Calculated properties

crystal & symmetry & system & method & remark & IP [eV] \\
\hline
Al2CTe & I-42d & (101) surface & r2SCAN+rVV10 & - & 4.69 \\
rhombohedral rubidium bismuth selenide (RbBiSe$_2$) & R$\bar{3}$m, #166 & (10$\bar{1}$4) surface & r2SCAN+rVV10 & - & 4.61 \\
monoclinic lanthanum molybdenum oxide (LaMoO$_4$) & C2/c, #15 & (010) surface & DFT-r2SCAN & - & 3.87 \\
TbRhO3 & Pnma & (121) surface & r2SCAN+U & 4f levels left out & 5.12 \\